Calculated properties

With PBE0-D3(BJ)//ωB97X-D3(BJ), we obtain for the gas-phase dissociative ionization e⁻ + AlMe3(NCMe) → AlMe3 + MeCN⁺ + 2 e⁻ (NCMe: acetonitrile) (remark: not checked against measurements) a minimum energy thermochemically required for the reaction at 0 K of 12.52 eV.

With r2SCAN-D4//ωB97X-D3(BJ), we obtain for the electron-induced dipolar dissociation of gaseous C<sub>2</sub>H<sub>5</sub>Br into H⁻ and CH<sub>3</sub>CHBr⁺ (parent molecule: bromoethane) (remark: not checked against measurements) a minimum energy thermochemically required for the reaction at 0 K of 11.08 eV.

Calculations on the gas-phase dissociative electron attachment e⁻ + SiPhF2 → SiPhF⁻ + F with B2GP-PLYP-D3(BJ)//ωB97X-D3(BJ) (remark: not checked against measurements) yield a minimum energy thermochemically required for the reaction at 0 K of 4.31 eV.

With CCSD(T)//ωB97X-D3(BJ), we obtain for the WS⁺ + F + 2e⁻ channel in electron ionization of gaseous WSF (remark: not checked against measurements) a minimum energy thermochemically required for the reaction at 0 K of 13.43 eV.